Calculated properties

When orthorhombic Ba₂O₂₂Ti₁₃ in Cmce, no. 64 is calculated with PBEsol, the energy of formation is -3.09 eV/atom.